First-principles data

Q: What does LDA give for a sheet of BiSbSe2Te in R3m (1 layer)?
A: The ionization energy is 5.66 eV.

Task: estimate the PBE+D3(BJ) result for a sheet of Bi3SbTe6 in Pm (3 layers) (remark: doubtful).
Answer: ionization energy 4.87 eV

Q: What does HSE06 give for the MgScAlO4 (11-20) surface in R3m (film 4.9 angstroms in thickness)?
A: The ionization energy is 6.40 eV.

Q: What does PBE give for the InGa2Al2Sb5 (11-20) surface in R3m (film 8.8 angstroms in thickness)?
A: The ionization energy is 4.65 eV.

Task: estimate the PBE result for the (11-20) surface of InGaAs2 in P3m1 (8.4 Å film).
Answer: ionization energy 5.11 eV

Q: What does PBE give for the (100) surface of HfZrSe4 in I-4m2 (10.5 Å film)?
A: The ionization energy is 5.74 eV.

Task: estimate the HSE06 result for the (0001) surface of 4H-Ge in P63/mmc (13.2 Å film, hydrogen-capped).
Answer: ionization energy 4.69 eV

Q: What does r2SCAN give for the Sn2GeSi (11-20) surface in P3m1 (H-terminated 4.2 Å slab)?
A: The ionization energy is 5.47 eV.

Q: What does WC give for an isolated sheet of Hf2ZrS6?
A: The ionization energy is 6.38 eV.

Task: estimate the revTPSS result for an isolated sheet of ZrSn3Se8 in P-3m1 (1L nanosheet).
Answer: ionization energy 6.12 eV

Task: estimate the PBE+D3(BJ) result for a sheet of hexagonal GaTe in P63/mmc (2 layers).
Answer: ionization energy 4.89 eV
In experiments on GaTe (C2/m), the ionisation energy is 4.95 eV.

Q: What does r2SCAN+rVV10 give for an isolated sheet of WMoSe4 in Pmmn (2 layers thick)?
A: The ionization energy is 5.32 eV.

Task: estimate the PBE0@PBE result for the hexagonal ZnS (10-10) surface (film 16.7 angstroms in thickness).
Answer: ionization energy 7.23 eV
In experiments on ZnS (phase not stated), the ionisation energy is 7.6 eV.

Q: What does PBEsol give for the LiInAsCl (11-20) surface in R3m (film 6.3 angstroms in thickness)?
A: The ionization energy is 5.04 eV.

Task: estimate the RPBE result for the ferroelectric LiTaO3 (11-20) surface (film 10.3 angstroms in thickness).
Answer: ionization energy 6.61 eV

Task: estimate the revTPSS result for the rutile GeO2 (001) surface in P4_2/mnm (film 7.2 angstroms in thickness).
Answer: ionization energy 7.05 eV

Q: What does PBEsol give for the SnSiO4 (010) surface in P2_1/c (film 9.1 angstroms in thickness)?
A: The ionization energy is 7.83 eV.

Task: estimate the LDA result for a sheet of Zr2Se3S in Cm (2 layers).
Answer: ionization energy 5.81 eV

Task: estimate the PBEsol result for a (110) film of InP (about 8 Å thick, with Sb for the outermost P).
Answer: ionization energy 4.25 eV

Task: estimate the HSE06@PBE result for the MgSiAs2 (010) surface in Pna2_1 (film 12.6 angstroms in thickness).
Answer: ionization energy 5.73 eV

Task: estimate the r2SCAN result for the (11-20) surface of Al2CS in R3m (5.2 Å film).
Answer: ionization energy 4.53 eV

Task: estimate the PBE result for a sheet of Pb4SO3.
Answer: ionization energy 4.11 eV

Q: What does HSE06 give for the zinc-blende HgSe (110) surface (film 11.1 angstroms in thickness)?
A: The ionization energy is 5.82 eV.
In experiments on HgSe (F-43m), the ionisation energy is 5.8 eV (photoelectric threshold).

Q: What does r2SCAN give for the chalcopyrite MgSiN2 (110) surface in I-42d (film 6.5 angstroms in thickness)?
A: The ionization energy is 5.43 eV.